Formula; Space group; Theory; Result
ZrTiN2; No. 141; DFT-r2SCAN; "calculated density 6.38 g/cm³; cohesion energy 6.86 eV/atom; DOS at E_F 0.406 per eV per atom"
TaNb4Sb2Te2; No. 8; r2SCAN+rVV10; "calculated density 9.01 g/cm³; decomposition energy ΔE_d (compound minus competing phases) 30 meV/atom; cohesion energy 5.46 eV/atom; DOS at E_F 0.52 per eV per atom"